compound & space group & system & method & remark & result \\
\hline
orthorhombic scandium titanium germanide Sc$_2$TiGe & Cmcm & - & DFT (r2SCAN) & - & incompressibility 85 GPa \\
tetragonal thallium niobium oxide Tl$_3$NbO$_4$ & I$\bar{4}$2m & - & DFT (r2SCAN) & - & calculated direct band gap 2.540 eV \\
trigonal Ta$_2$MoSe$_2$Te$_4$ & P3m1 & - & r²SCAN+rVV10 & - & ρ$_{calc}$ 8.027 g/cm³; average nearest-neighbor distance 2.714 angstrom; a-axis length 3.557 angstrom; c 21.26 angstrom; average of the 6 shortest interatomic distances from the Ta site 2.775 angstrom \\
monoclinic GaTeS & P2$_1$/c & - & PET-OMAD-S (machine-learned potential) & - & arithmetic mean of the Voigt and Reuss shear moduli 21.62 GPa; Young's modulus (Voigt–Reuss–Hill average) 55.34 GPa; Poisson's ratio (Hill) 0.280; longitudinal sound velocity v$_l$ (polycrystalline) 3.626 km/s; polycrystalline shear wave velocity 2.005 km/s; Θ$_D$ (elastic) 231.8 K \\
TaTe2 & Pa-3 & - & rVV10 & - & formation energy from the elements 0.12 eV atom⁻¹ \\
C8H12O4 & P-1 & at 4 GPa & rVV10 & without LO-TO splitting & highest optical phonon frequency at Γ 3450 1/cm \\
rhombohedral rhenium silver fluoride ReAgF$_6$ & R$\bar{3}$ & - & DFT (r2SCAN) & - & spin polarization near the Fermi level 100 %; maximum local spin moment 1.802 Bohr magnetons \\
monoclinic gold gallium telluride Au$_2$GaTe$_3$ & Cc & - & MACE-MPA-0 (machine-learned potential) & - & formation energy from the elements -0.20 eV atom⁻¹ \\
trigonal magnesium cadmium sulfide MgCdS$_2$ & P3m1 & - & DFT (LDA) & without LO-TO splitting & highest optical phonon frequency at Γ 348 1/cm \\
rhombohedral intermetallic Y$_2$Ru$_3$Cu & R$\bar{3}$m & - & DFT-PBEsol & - & atomic volume 16.9 Å³ per atom \\
tetragonal Rb$_2$SCl$_4$ & I4/mmm & - & DFT-PBEsol & - & incompressibility 12 GPa \\
tetragonal intermetallic FeNi$_2$Pd$_2$Cu$_3$ & P4mm & - & r²SCAN-L & - & density of electronic states g(E) within roughly 0.2 eV on either side of the Fermi level 0.441 states/eV per atom; spin polarization near the Fermi level -19.11 %; maximum local spin moment 3.047 Bohr magnetons \\